Relaxed structures from a DFT study of a Si vacancy near the interface of SiO2 on Si(111)

They can include metastable forms and reference structures, such as a clean host or a free molecule. Learned potentials proposed many of the starting structures, and made any amorphous part.

A periodic cell (H6O85Si181, charge -1, net moment 1 μB), relaxed in r2SCAN:
272
Lattice="11.5491 0 0 0 13.3358 0 -0.2515 0.7446 30.4363" pbc="T T T"
Si 0.457 0.897 0.336
Si 9.442 3.58 0.46
Si 7.536 0.18 0.645
Si 1.728 3.052 0.735
Si -0.004 6.835 0.713
Si 3.605 6.77 0.73
Si 1.834 10.307 0.668
Si 5.596 10.255 0.678
Si 9.642 10.344 0.664
Si 3.885 0.361 0.751
Si 5.594 3.582 0.838
Si 7.59 6.823 0.836
O 10.515 0.441 0.86
Si 7.629 9.169 1.319
Si 1.913 12.596 1.33
Si 7.58 2.439 1.393
Si 1.736 5.458 1.481
Si 9.577 5.742 1.456
Si 3.691 9.069 1.458
Si 11.502 9.113 1.451
Si 5.674 12.436 1.514
Si 9.505 12.606 1.468
Si 5.606 5.806 1.57
Si 3.755 2.439 1.776
Si -0.005 2.503 3.563
Si 7.63 9.145 3.726
Si 1.855 12.547 3.738
Si 7.676 2.446 3.779
Si 1.826 5.719 3.836
Si 9.605 5.758 3.82
Si 3.761 9.134 3.814
Si 11.484 9.133 3.806
Si 9.566 12.517 3.821
Si 5.671 5.803 3.901
Si 5.702 12.48 3.86
Si 3.788 2.441 4.06
Si 11.498 11.38 4.549
Si 9.664 1.424 4.553
Si 11.479 4.592 4.64
Si 7.638 4.681 4.572
Si 1.847 7.98 4.569
Si 9.546 8.011 4.556
Si 5.708 8.051 4.594
Si 3.742 11.377 4.579
Si 7.645 11.355 4.576
Si 1.774 1.391 4.654
Si 5.764 1.353 4.666
Si 3.761 4.692 4.701
Si 9.571 1.367 6.922
Si 7.645 4.69 6.937
Si 1.857 8.009 6.932
Si 9.556 8.025 6.936
Si 7.645 11.353 6.943
Si 11.49 11.369 6.923
Si 1.847 1.338 7.003
Si 5.742 1.341 7.009
Si 3.778 4.695 7.031
Si 11.483 4.688 6.979
Si 5.715 8.045 6.958
Si 3.77 11.367 6.953
Si 5.728 3.582 7.747
Si 9.557 3.577 7.744
Si 7.631 6.915 7.743
Si 11.483 6.915 7.742
Si 1.844 10.234 7.721
Si 9.571 10.248 7.733
Si 5.707 10.265 7.741
Si 3.788 0.247 7.776
Si 7.667 0.233 7.752
Si 11.462 0.238 7.769
Si 1.845 3.57 7.777
Si 3.785 6.929 7.754
Si 3.793 0.247 10.142
Si 1.858 3.583 10.124
Si 5.739 3.585 10.095
Si 9.557 3.588 10.092
Si -0.052 6.927 10.104
Si 3.79 6.924 10.105
Si 7.634 6.922 10.117
Si 1.841 10.232 10.083
Si 5.713 10.262 10.107
Si 9.569 10.256 10.109
Si 7.646 13.565 10.108
Si 11.459 13.568 10.129
Si -0.083 2.47 10.88
Si 3.806 2.501 10.88
Si 7.652 2.452 10.88
Si 1.871 5.808 10.907
Si 5.701 5.797 10.9
Si 9.573 5.816 10.876
Si -0.077 9.131 10.934
Si 3.776 9.148 10.869
Si 7.642 9.154 10.899
Si 1.847 12.447 10.873
Si 5.721 12.471 10.931
Si 9.537 12.463 10.955
Si -0.075 2.476 13.226
Si 3.823 2.531 13.229
Si 7.668 2.451 13.23
Si 9.595 5.822 13.228
Si 3.773 9.149 13.215
Si 1.839 12.433 13.221
Si 1.889 5.812 13.274
Si 5.697 5.789 13.265
Si -0.088 9.125 13.315
Si 7.648 9.159 13.268
Si 5.717 12.474 13.3
Si 9.512 12.474 13.332
Si 1.891 1.359 13.842
Si 7.673 4.687 13.931
Si 5.721 1.394 14.02
Si -0.041 4.692 14.029
Si 5.704 8.037 13.952
Si 3.773 11.352 14.032
Si 9.577 1.377 14.116
Si 1.876 8.033 14.059
Si 9.52 8.006 14.125
Si -0.111 11.361 14.067
Si 3.778 4.718 14.185
Si 7.599 11.342 14.194
Si 1.928 1.336 16.127
Si 7.703 4.658 16.246
Si 5.698 8.037 16.275
Si 5.715 1.412 16.363
Si -0.002 4.703 16.383
Si 1.89 8.046 16.421
Si 3.741 11.344 16.385
Si 11.378 11.356 16.425
Si 9.604 1.403 16.513
Si 9.485 7.945 16.524
Si 3.782 4.726 16.641
Si 7.555 11.323 16.622
Si 3.798 13.587 17.044
Si 1.767 10.285 17.128
Si 0.064 13.612 17.068
Si 1.829 3.433 17.172
Si 5.816 3.639 17.166
Si 9.624 3.678 17.238
Si 7.461 6.789 17.162
Si -0.03 6.927 17.169
Si 7.603 13.64 17.173
Si 3.854 7.047 17.32
Si 5.557 10.152 17.287
Si 9.502 10.158 17.323
H 3.742 13.639 18.526
O 6.944 6.465 18.724
O 0.531 13.765 18.654
O 7.396 0.531 18.798
O 1.569 2.95 18.752
O 6.172 3.868 18.775
O 1.635 10.353 18.765
O 9.742 3.919 18.878
O 4.128 7.442 18.929
O 5.234 9.853 18.904
O 9.583 9.945 18.976
Si 0.158 6.851 19.498
Si 1.178 1.601 19.568
Si 6.588 5.169 19.66
H 1.192 5.867 19.897
Si 4.524 8.731 19.868
O 10.235 6.311 20.024
O 0.582 8.315 20.115
O 7.959 11.654 20.054
Si 9.544 4.841 20.209
Si 1.597 9.59 20.182
Si 7.993 13.261 20.153
O 2.46 1.009 20.353
Si 8.907 10.386 20.378
O 9.504 13.771 20.355
O 7.951 4.894 20.491
O 3.128 9.205 20.541
O 0.071 1.927 20.694
O 5.325 5.387 20.664
O 5.528 8.487 21.14
O 7.99 9.243 21.052
O 1.091 10.65 21.289
Si 10.597 0.916 21.434
O 7.146 13.744 21.405
O 10.23 4.204 21.507
O 10.03 10.769 21.459
O 4.696 1.296 21.585
Si 3.103 1.409 21.772
Si 6.708 9.171 22.042
O -0.163 12.948 21.967
O 2.723 2.942 22.148
Si -0.142 11.334 22.067
Si 5.192 5.546 22.27
Si 6 0.852 22.409
O 1.391 6.907 22.546
O 9.952 1.821 22.62
O 6.279 10.641 22.576
O 6.644 6.128 22.665
O 3.938 6.48 22.733
Si 10.457 3.359 22.854
H 0.616 7.332 22.92
O 2.55 13.789 22.974
O 5.104 4.142 23.067
O 6.585 2.033 23.321
O 0.439 3.31 23.282
O 7.111 8.436 23.45
O 5.593 12.989 23.381
Si 2.007 3.394 23.538
Si 2.539 6.396 23.573
O -0.049 10.94 23.619
Si 6.032 11.54 23.896
O 2.395 4.86 24.012
Si 7.032 6.919 24.007
Si 6.008 3.302 24.109
O 9.742 4.1 24.077
Si 2.291 0.772 24.562
O 8.426 6.361 24.645
O 2.443 2.372 24.712
O 7.266 4.078 24.717
O 4.794 11.028 24.794
O 7.341 11.664 24.852
Si 8.67 4.785 25.035
O 5.793 6.646 25.034
O 2.359 7.197 24.978
Si 0.689 10.66 25.019
O 2.264 10.987 24.955
O 0.791 13.742 25.014
O 0.584 9.084 25.307
H 9.907 13.36 25.324
O 5.09 2.898 25.369
O 3.384 13.287 25.43
Si 3.556 11.682 25.607
Si 11.187 13.155 26.003
Si 1.454 7.963 26.079
O 0.01 11.573 26.165
Si 7.514 11.88 26.453
O 9.126 4.595 26.57
Si 5.759 6.331 26.629
O 7.416 13.441 26.847
Si 5.207 3.325 26.925
O 0.32 7.133 26.912
O 8.933 11.248 26.905
O 5.942 4.772 27.008
O 7.013 7.196 27.127
O 2.457 8.578 27.191
O 6.354 11.083 27.216
O 3.766 11.395 27.187
O 4.356 6.784 27.253
O 11.132 13.839 27.472
O 3.767 3.433 27.608
O 6.016 2.188 27.714
O 8.593 2.267 27.663
Si 9.422 3.635 27.847
O 10.648 9.359 27.814
Si 7.339 1.305 27.931
O 1.712 1.883 27.877
O 10.967 3.15 27.897
O 9.446 7.045 28.048
Si 5.011 10.771 28.025
Si 10.898 7.76 28.06
Si 3.71 8.02 28.056
Si 9.35 10.282 28.134
O 4.825 9.176 28.165
Si 0.163 1.755 28.35
Si 7.968 7.651 28.317
O 8.118 9.258 28.406
Si 2.847 2.698 28.698
O 9.025 4.379 29.232
O 7.339 0.73 29.433
O 9.553 11.188 29.448
O 0.001 7.543 29.511
O 3.27 7.534 29.516
O 5.123 11.371 29.509
O 3.664 1.6 29.59
O 2.128 3.837 29.607
H 1.591 10.964 29.612
O 7.255 7.169 29.665
H 5.207 4.347 29.79

A periodic cell (H6O85Si181), relaxed in r2SCAN:
272
Lattice="11.5491 0 0 0 13.3358 0 -0.2515 0.7446 30.4363" pbc="T T T"
Si 7.538 0.254 0.546
Si 9.524 10.195 0.484
Si 9.755 3.463 0.555
Si 0.075 6.947 0.646
Si 2.071 3.496 0.735
Si 5.785 3.716 0.747
Si 3.745 7.103 0.741
Si 5.593 10.357 0.729
Si 1.763 10.612 0.749
Si 3.802 0.47 0.832
Si 7.736 6.911 0.793
Si 9.65 12.557 0.801
Si 7.726 2.505 1.336
Si 1.939 5.782 1.45
Si 9.724 5.753 1.428
Si 7.6 9.209 1.424
Si 11.497 9.224 1.374
Si 0.208 2.248 1.459
Si 5.721 5.952 1.489
Si 5.688 12.543 1.543
Si 1.739 12.924 1.542
Si 3.663 9.342 1.554
Si 3.977 2.604 1.728
Si 9.716 12.582 3.434
Si 7.732 2.522 3.73
Si -0.029 9.221 3.747
Si 0.044 2.539 3.796
Si 1.938 5.852 3.811
Si 5.765 5.903 3.836
Si 9.661 5.853 3.786
Si 7.673 9.234 3.779
Si 3.808 9.244 3.878
Si 1.935 12.608 3.852
Si 5.776 12.559 3.87
Si 3.884 2.568 4.02
Si 9.656 1.389 4.489
Si 7.709 4.755 4.541
Si -0.023 11.464 4.504
Si 7.79 11.485 4.463
Si 0.017 4.755 4.604
Si 1.881 8.092 4.575
Si 5.757 8.13 4.609
Si 9.604 8.099 4.551
Si 3.841 11.465 4.648
Si 5.83 1.439 4.652
Si 1.926 1.453 4.71
Si 3.859 4.806 4.682
Si 9.629 1.399 6.88
Si 7.704 4.76 6.909
Si 1.897 8.087 6.933
Si 9.611 8.093 6.928
Si -0.031 11.438 6.885
Si 7.739 11.447 6.864
Si 1.919 1.433 7.043
Si 5.805 1.423 6.996
Si 0.004 4.753 6.957
Si 3.851 4.784 7.015
Si 5.767 8.111 6.961
Si 3.836 11.443 6.994
Si -0.027 0.298 7.748
Si 7.725 0.297 7.734
Si 9.617 3.627 7.687
Si 5.791 3.657 7.738
Si -0.018 6.98 7.735
Si 7.687 6.979 7.731
Si 1.883 10.314 7.703
Si 5.799 10.345 7.707
Si 9.62 10.319 7.722
Si 3.859 0.325 7.79
Si 1.919 3.663 7.78
Si 3.833 7.009 7.752
Si -0.038 0.287 10.113
Si 7.702 0.287 10.09
Si 1.914 3.648 10.123
Si 5.791 3.645 10.085
Si 9.613 3.633 10.051
Si -0.005 6.975 10.096
Si 3.836 6.984 10.099
Si 7.686 6.973 10.104
Si 1.882 10.294 10.065
Si 5.784 10.323 10.078
Si 9.616 10.311 10.096
Si 3.846 0.311 10.15
Si 3.831 9.215 10.836
Si -0.031 2.524 10.861
Si 7.707 2.508 10.86
Si 3.861 2.562 10.88
Si 1.92 5.865 10.904
Si 5.748 5.855 10.89
Si 9.621 5.858 10.856
Si -0.031 9.184 10.917
Si 7.696 9.203 10.888
Si 1.895 12.502 10.868
Si 5.778 12.527 10.913
Si 9.59 12.517 10.941
Si -0.031 2.516 13.21
Si 7.714 2.494 13.212
Si 3.869 2.575 13.229
Si 9.638 5.855 13.211
Si 3.819 9.197 13.186
Si 1.88 12.472 13.22
Si 1.932 5.848 13.264
Si 5.736 5.831 13.254
Si -0.045 9.163 13.298
Si 7.694 9.194 13.254
Si 5.765 12.519 13.281
Si 9.558 12.514 13.318
Si 1.934 1.4 13.832
Si 7.712 4.727 13.914
Si 5.743 8.08 13.932
Si 5.769 1.434 14.011
Si 0.001 4.728 14.019
Si 1.923 8.068 14.029
Si 3.825 11.394 14.015
Si 9.619 1.415 14.1
Si 9.566 8.038 14.11
Si -0.074 11.393 14.065
Si 3.819 4.757 14.182
Si 7.641 11.378 14.168
Si 1.962 1.357 16.118
Si 7.732 4.683 16.228
Si 5.73 8.063 16.253
Si 5.758 1.435 16.359
Si 0.032 4.726 16.375
Si 1.933 8.054 16.385
Si 3.787 11.369 16.369
Si 11.4 11.363 16.43
Si 9.639 1.424 16.496
Si 9.525 7.96 16.511
Si 3.811 4.745 16.639
Si 7.581 11.341 16.588
Si 0.095 13.623 17.048
Si 3.835 13.612 17.033
Si 7.492 6.815 17.137
Si 1.813 10.29 17.07
Si 1.853 3.446 17.174
Si 5.849 3.664 17.156
Si 9.651 3.7 17.215
Si 0.013 6.948 17.164
Si 7.644 13.646 17.157
Si 3.895 7.067 17.31
Si 5.594 10.166 17.286
Si 9.5 10.165 17.321
H 3.773 13.67 18.515
O 0.55 13.768 18.637
O 1.578 2.954 18.749
O 6.954 6.508 18.695
O 1.737 10.306 18.703
O 7.442 0.494 18.782
O 6.205 3.908 18.763
O 9.749 3.943 18.854
O 4.173 7.457 18.917
O 5.306 9.849 18.906
O 9.475 9.927 18.97
Si 0.227 6.851 19.498
Si 1.182 1.603 19.562
Si 6.616 5.215 19.642
H 1.275 5.872 19.877
Si 4.589 8.731 19.874
O 10.317 6.297 20.037
O 0.656 8.315 20.115
Si 1.675 9.588 20.138
Si 9.567 4.853 20.193
O 7.909 11.644 20.155
Si 7.965 13.256 20.182
O 2.458 1.012 20.361
Si 8.877 10.372 20.408
O 9.477 13.747 20.418
O 7.979 4.972 20.47
O 3.195 9.213 20.544
O 0.06 1.911 20.678
O 5.377 5.421 20.673
O 5.572 8.472 21.163
O 8.028 9.23 21.177
O 1.16 10.713 21.166
O 7.051 13.824 21.35
Si 10.615 0.892 21.446
O 10.085 10.763 21.382
O 10.178 4.146 21.486
O 4.619 1.416 21.694
Si 3.017 1.409 21.818
Si -0.085 11.313 21.981
O -0.134 12.927 21.968
Si 6.721 9.122 22.134
O 2.498 2.896 22.208
Si 5.217 5.476 22.281
Si 5.943 0.87 22.422
O 10.023 1.777 22.667
O 1.407 6.814 22.669
O 6.301 10.584 22.691
O 6.637 6.022 22.807
O 3.964 6.399 22.755
Si 10.334 3.364 22.874
O 5.112 4.037 23.002
O 2.468 13.734 22.977
H 0.686 7.305 23.07
O 5.49 12.939 23.282
O 6.589 1.961 23.419
O 0.265 3.594 23.424
O 7.048 8.344 23.545
O 0.055 10.792 23.486
Si 1.835 3.384 23.606
Si 2.6 6.293 23.637
Si 6 11.571 23.928
O 9.359 3.965 23.983
O 2.473 4.758 24.096
Si 6.946 6.843 24.15
Si 5.881 3.204 24.153
Si 2.142 0.677 24.555
O 2.103 2.273 24.744
O 8.308 6.247 24.827
Si 0.728 10.477 24.9
O 4.803 11.059 24.88
O 7.289 11.863 24.875
O 7.013 3.985 25.016
O 2.273 10.918 24.987
Si 8.497 4.644 25.136
O 2.529 7.074 25.061
O 0.688 8.887 25.133
O 0.701 13.502 25.053
O 4.73 2.708 25.176
O 5.721 6.598 25.212
H 9.838 13.206 25.333
O 3.299 13.282 25.422
Si 3.52 11.689 25.639
O -0.114 11.261 26.017
Si 11.093 12.844 25.987
Si 1.551 7.881 26.058
Si 7.529 12.09 26.463
O 9.194 4.39 26.58
Si 5.551 6.027 26.738
Si 4.591 2.978 26.767
O 0.421 7.057 26.903
O 8.886 11.294 26.859
O 7.599 13.666 26.86
O 5.16 4.482 26.975
O 2.496 8.634 27.138
O 3.724 11.48 27.235
O 6.347 11.438 27.325
O 3.095 2.826 27.384
O 6.991 6.329 27.41
O 5.471 1.829 27.483
O 4.353 6.803 27.46
O 7.979 8.91 27.484
O 11.099 13.275 27.546
O 10.552 9.223 27.6
Si 9.146 10.013 27.808
Si 6.953 1.399 27.91
O 10.362 2.395 27.919
Si 9.206 3.515 27.949
O 4.953 9.279 27.92
O 7.786 2.769 27.987
O 9.5 6.862 27.98
Si 10.905 7.673 27.968
Si 3.777 8.182 28.023
Si 5.018 10.889 28.015
Si 7.972 7.399 28.096
Si 11.098 1.138 28.618
O 1.086 1.592 28.813
Si 2.438 2.486 28.827
O 9.419 4.346 29.333
O 9.104 10.543 29.33
O 6.937 0.756 29.385
O -0.004 7.606 29.445
O 3.336 7.97 29.548
O 2.088 3.907 29.559
O 7.456 7.537 29.602
O 5.057 11.319 29.557
O 3.515 1.585 29.652
H 5.342 4.415 29.705
H 1.615 11.345 29.695
O 10.361 13.977 30.004

A periodic cell (H6O85Si181), relaxed in r2SCAN:
272
Lattice="11.5491 0 0 0 13.3358 0 -0.2515 0.7446 30.4363" pbc="T T T"
Si 1.8 10.288 0.513
Si 9.413 3.55 0.552
Si 5.606 10.366 0.638
Si 9.683 10.538 0.647
Si 7.59 0.277 0.673
Si 3.842 0.446 0.699
Si 3.618 6.892 0.697
Si 11.495 6.922 0.692
Si 1.758 3.306 0.769
Si 5.529 3.687 0.822
Si 7.588 6.908 0.809
Si 1.781 12.643 0.821
Si 7.648 9.291 1.284
Si 11.178 2.217 1.44
Si 7.477 2.527 1.403
Si 9.553 5.781 1.437
Si 3.696 9.18 1.395
Si 11.467 9.199 1.428
Si 1.749 5.657 1.488
Si 5.674 12.534 1.515
Si 9.7 12.888 1.468
Si 5.59 5.909 1.561
Si 3.711 2.515 1.765
Si 1.706 12.592 3.461
Si 7.572 9.217 3.689
Si 7.55 2.518 3.788
Si 11.353 2.505 3.792
Si 1.782 5.803 3.835
Si 9.512 5.837 3.794
Si 3.701 9.205 3.756
Si 11.43 9.202 3.779
Si 5.612 12.537 3.845
Si 9.479 12.569 3.787
Si 5.607 5.88 3.886
Si 3.699 2.517 4.043
Si 9.484 8.09 4.531
Si 3.61 11.46 4.464
Si 11.43 11.455 4.501
Si 1.722 1.363 4.574
Si 9.454 1.419 4.647
Si 7.562 4.749 4.576
Si 11.399 4.72 4.614
Si 1.792 8.062 4.555
Si 5.646 8.129 4.566
Si 7.559 11.414 4.555
Si 5.656 1.404 4.667
Si 3.702 4.76 4.698
Si 1.764 1.368 6.947
Si 7.58 4.748 6.936
Si 1.806 8.065 6.915
Si 5.656 8.102 6.93
Si 9.499 8.074 6.911
Si 3.68 11.425 6.87
Si 7.584 11.399 6.921
Si 11.434 11.42 6.882
Si 5.664 1.391 7.005
Si 9.48 1.408 6.992
Si 3.723 4.747 7.023
Si 11.423 4.722 6.964
Si 3.707 0.284 7.739
Si 1.791 3.601 7.74
Si 5.669 3.628 7.743
Si 9.489 3.635 7.749
Si 3.733 6.981 7.738
Si 7.573 6.974 7.727
Si 11.428 6.961 7.71
Si 1.783 10.288 7.698
Si 5.627 10.325 7.693
Si 9.516 10.298 7.705
Si 7.576 0.265 7.766
Si 11.397 0.272 7.76
Si 3.732 0.278 10.113
Si 7.589 0.258 10.115
Si 11.414 0.261 10.121
Si 1.811 3.604 10.095
Si 5.694 3.618 10.087
Si 9.51 3.628 10.094
Si 3.748 6.957 10.089
Si 7.588 6.961 10.099
Si 11.453 6.955 10.078
Si 1.795 10.267 10.062
Si 5.655 10.302 10.069
Si 9.526 10.289 10.084
Si 3.731 9.181 10.849
Si 3.761 2.527 10.86
Si 7.608 2.484 10.876
Si 11.421 2.499 10.867
Si 1.829 5.832 10.875
Si 5.661 5.83 10.886
Si 9.528 5.856 10.866
Si 7.592 9.194 10.869
Si 11.429 9.16 10.91
Si 1.8 12.473 10.865
Si 5.659 12.502 10.912
Si 9.492 12.49 10.943
Si -0.107 2.492 13.212
Si 3.794 2.546 13.211
Si 7.641 2.471 13.226
Si 1.859 5.824 13.245
Si 9.563 5.847 13.217
Si 3.744 9.166 13.197
Si 7.615 9.18 13.244
Si 1.812 12.447 13.214
Si 5.672 5.806 13.251
Si 11.431 9.14 13.296
Si 5.677 12.494 13.282
Si 9.484 12.489 13.322
Si 1.863 1.376 13.82
Si 7.648 4.705 13.929
Si 5.677 8.053 13.933
Si 5.693 1.409 14.011
Si -0.07 4.71 14.007
Si 1.849 8.042 14.033
Si 3.747 11.363 14.028
Si 9.55 1.389 14.11
Si 9.489 8.028 14.115
Si 11.414 11.374 14.057
Si 3.751 4.733 14.158
Si 7.563 11.361 14.166
Si 1.918 1.341 16.102
Si 7.7 4.657 16.248
Si 5.688 8.031 16.256
Si 5.706 1.411 16.358
Si -0.014 4.708 16.359
Si 1.881 8.035 16.395
Si 3.738 11.338 16.383
Si 11.377 11.354 16.419
Si 9.595 1.395 16.511
Si 9.466 7.954 16.521
Si 3.772 4.725 16.609
Si 7.531 11.326 16.589
Si 3.785 13.587 17.025
Si 1.822 3.439 17.142
Si 5.803 3.639 17.15
Si 1.769 10.268 17.108
Si 0.068 13.611 17.056
Si 9.629 3.667 17.23
Si 7.446 6.784 17.164
Si -0.044 6.929 17.151
Si 7.592 13.631 17.175
Si 3.849 7.034 17.301
Si 5.556 10.133 17.288
Si 9.479 10.178 17.292
H 3.72 13.646 18.504
O 0.572 13.763 18.631
O 1.572 2.963 18.723
O 6.922 6.458 18.724
O 1.689 10.296 18.746
O 7.389 0.485 18.804
O 6.143 3.868 18.76
O 9.785 3.886 18.87
O 4.144 7.398 18.912
O 5.279 9.797 18.905
O 9.532 10.016 18.944
Si 1.209 1.609 19.542
Si 0.19 6.816 19.477
Si 6.596 5.148 19.657
H 1.235 5.829 19.838
Si 4.578 8.665 19.869
O 10.283 6.266 20.031
O 0.631 8.271 20.104
Si 9.574 4.803 20.203
Si 1.657 9.539 20.166
O 7.909 11.661 20.188
Si 8 13.273 20.18
O 2.508 1.049 20.323
O 9.539 13.729 20.307
O 7.979 4.868 20.442
Si 8.895 10.391 20.38
O 3.187 9.158 20.542
O 0.093 1.915 20.665
O 5.38 5.331 20.724
O 8.04 9.185 21.027
O 5.595 8.374 21.128
O 1.144 10.612 21.254
O 7.22 0.565 21.42
Si 10.633 0.875 21.386
O 10.068 10.742 21.413
O 10.213 4.163 21.525
O 4.738 1.333 21.6
Si 3.142 1.432 21.751
O -0.106 12.914 21.9
Si 6.793 9.021 22.046
Si -0.099 11.301 22.004
O 2.764 2.962 22.143
Si 5.302 5.423 22.339
Si 6.01 0.81 22.428
O 1.572 6.946 22.524
O 9.983 1.751 22.591
O 6.338 10.446 22.65
O 6.786 5.927 22.736
Si 10.472 3.288 22.847
O 4.075 6.38 22.834
H 0.79 7.386 22.864
O 2.559 13.797 22.931
O 5.221 4.009 23.121
O 0.462 3.261 23.249
O 5.568 12.806 23.169
O 7.281 8.249 23.412
Si 2.022 3.374 23.528
O 6.511 1.828 23.567
Si 2.635 6.362 23.601
O -0.017 10.901 23.553
Si 6.041 11.45 23.866
O 2.386 4.836 24.024
O 9.765 3.966 24.108
Si 7.161 6.766 24.051
Si 6.045 3.198 24.252
Si 2.317 0.746 24.525
O 2.451 2.342 24.701
O 8.486 6.176 24.81
O 4.807 10.973 24.788
O 7.317 11.708 24.846
O 7.349 3.868 24.921
Si 0.706 10.601 24.947
O 2.273 10.965 24.935
O 5.872 6.579 25.04
O 2.412 7.144 25.015
O 0.838 13.674 25.023
Si 8.767 4.593 25.178
O 0.615 9.022 25.219
O 3.438 13.262 25.36
H 9.948 13.419 25.421
O 5.039 2.985 25.492
Si 3.571 11.658 25.571
Si 11.242 13.073 26.008
Si 1.47 7.941 26.059
O -0.027 11.474 26.085
Si 7.458 11.888 26.453
Si 5.792 6.392 26.646
O 9.396 4.35 26.67
O 0.315 7.156 26.913
O 8.902 11.317 26.921
O 7.24 13.428 26.895
Si 5.206 3.434 27.03
O 5.992 4.858 27.121
O 6.99 7.351 27.118
O 4.371 6.857 27.219
O 2.443 8.604 27.177
O 6.342 10.996 27.181
O 3.761 11.411 27.164
O 11.308 13.599 27.541
O 8.592 2.144 27.701
O 3.747 3.606 27.688
O 6.008 2.284 27.814
O 10.64 9.411 27.797
O 1.778 1.863 27.894
Si 7.264 1.295 27.974
Si 9.528 3.412 28.012
O 9.422 7.094 28.015
Si 10.879 7.807 28.033
Si 4.996 10.799 28.02
Si 3.689 8.051 28.05
Si 9.364 10.36 28.142
Si 7.965 7.736 28.315
O 4.766 9.225 28.269
O 10.955 2.733 28.421
Si 0.353 1.403 28.508
O 8.15 9.334 28.486
Si 2.824 2.787 28.71
O 9.094 4.272 29.323
O 9.599 11.299 29.435
O 7.281 0.728 29.483
O 3.234 7.511 29.493
O -0.04 7.591 29.499
H 1.538 10.748 29.481
O 5.143 11.483 29.469
O 3.748 1.775 29.588
O 1.949 3.826 29.618
O 7.245 7.218 29.65
H 5.141 4.456 29.778
O 0.602 0.806 30.032
